Computed values

Within PBEsol, Ca3S2Te [P-3m1] is found to have a hole effective mass (harmonic mean over directions) of 0.423 mₑ, a Voigt–Reuss–Hill shear modulus of 35.11 GPa, an E_Hill of 86.28 GPa, a stiffness matrix element C11 of 96.57 GPa and a stiffness matrix element C12 of 27.47 GPa.

ordered Mg0.5Cd0.5S [P-4m2] was studied in LDA, where its ΔE_f equals -1.10 eV atom⁻¹.

In2PSb [C2/m] was studied in HSE12s (remark: without LO-TO splitting), where its highest optical phonon frequency at Γ equals 183 cm-1.

Within r2SCAN, MgZrTeO6 [P312] is found to have a min. optical phonon freq. at Γ (imag. as negative) of 47.65 cm-1.

Within PET-OMAD-S (machine-learned potential), Ti3VC2N2 [P4mm] is found to have a ΔE_f of -1.36 eV atom⁻¹.

Ca2RhNiGe2 [P-4m2] was studied in AM05, where its mean density of states in a window of roughly ±0.2 eV centred on E_F equals 0.886 states/eV per atom.

Ru3Zn [P4/mmm] was studied in SCAN, where its calculated band gap equals 0.00 eV.

Within r2SCAN-L, ordered AgAl0.5Ga0.5S0.5Se1.5 [P1] is found to have a calculated band gap of 1.36 eV.

Within PBEsol, ScRhTe [F-43m] (+2.25% biaxial strain in the (001) plane) (remark: without LO-TO splitting) is found to have a highest optical phonon frequency at Γ of 233 cm-1.

Within HSE06, Mg5Li [P-62m] (at the lattice parameters of Mg5Zn) is found to have a calculated band gap of 0.00 eV.

Within HSE12s+SOC, PtAgCu2 [P4mm] (at the lattice parameters of NiAgCu2) is found to have a mean density of states in a window of roughly ±0.2 eV centred on E_F of 0.243 states/eV per atom and a mean Fermi speed of 10.72 10⁵ m/s.

Within SevenNet-0 (machine-learned potential), CoGe2 [Fm-3m] is found to have a V/N of 15.2 Å^3/atom.

Within GW (G0W0@r2SCAN), BaAg2GeSSe3 [P1] (-1% uniaxial deformation along [100]) is found to have a calculated band gap of 1.28 eV.

Within r2SCAN, AlBSb2 [P-4m2] is found to have a V/N of 23.5 Å^3/atom.

Within r2SCAN, TaNb3N4O4 [Cm] is found to have a V/N of 13.5 Å^3/atom.

Within WC, chalcopyrite ZnSiN2 is found to have a calculated band gap of 3.24 eV.

NbCd2Ag [P4/mmm] was studied in r2SCAN, where its V/N equals 18.7 Å^3/atom.

Within HSE06, TiV2 [I4/mmm] is found to have a B_0 of 162 GPa.

Within PBEsol, SrFe2S4 [I4/m] (remark: doubtful) is found to have a hole effective mass (harmonic mean over directions) of 1.212 mₑ.

Within OFR2, AuIn [P-1] is found to have a mean density of states in a window of roughly ±0.2 eV centred on E_F of 0.285 states/eV per atom and a mean Fermi speed of 11.33 10⁵ m/s.

ZrCuAl2 [P4/mmm] was studied in r2SCAN, where its V/N equals 16.2 Å^3/atom.

AcSCl [F-43m] (+1% (111) biaxial strain, out-of-plane dimension fixed) was studied in PET-OMat-S (machine-learned potential) (remark: without LO-TO splitting), where its highest optical phonon frequency at Γ equals 203 cm-1.

ZnTe (+4.5% shear deformation between [110] and [001]) was studied in evGW0@r2SCAN, where its calculated min. direct gap equals 2.372 eV. In experiments on unstrained ZnTe (F-43m), the band gap is 2.26 eV (bulk).

Mo3AlGa2Sb3 [Fmm2] (-1.6% biaxial strain in the (100) plane) was studied in PBEsol, where its V/N equals 16.5 Å^3/atom.

Within QSGW, NaCl (biaxial ε_∥ = +1.6%, (110) plane) is found to have a calculated min. direct gap of 9.259 eV. When unstrained NaCl (cubic, Fm-3m) is measured, the band gap is 8.8 eV.

Within optB86b-vdW, CaCuO2 [P4/mmm] (+1.6% biaxial strain in the (110) plane, other dimensions held) is found to have a mean density of states in a window of roughly ±0.2 eV centred on E_F of 0.183 states/eV per atom, a mean Fermi speed of 6.537 10⁵ m/s, a strain energy of 5.028 meV/atom and a mean in-plane stress (negative in compression) of 4.512 GPa.

Within r2SCAN+SOC, ordered Cs0.5Rb0.5CaAs0.5Sb0.5 [P4mm] is found to have a mixing energy relative to Cs2Ca2AsSb and Rb2Ca2AsSb in the P4mm structure of 3.166 meV/atom.

BaCu3O4 [Cmmm] (+4.5% uniaxial strain along [001]) was studied in PBEsol+SOC, where its net magnetic moment μ equals 0.05 Bohr magnetons per atom.

Within HSE06, Co4AlInGaGe [Pmm2] (remark: doubtful) is found to have a highest zone-center phonon frequency of the computed cell of 298.1 cm-1.

ordered NbSe0.75S1.25 [Cm] was studied in rVV10, where its ΔE_f equals -1.01 eV atom⁻¹.

Within PET-OMAD-S (machine-learned potential), CaCdAgIn [F-43m] is found to have a ΔE_f of -0.31 eV atom⁻¹.

ordered Sn0.25Si0.25Ge0.5 [R3m] (biaxial ε_∥ = -3%, (0001) plane) was studied in GFN1-xTB (tight binding), where its V/N equals 24.4 Å^3/atom.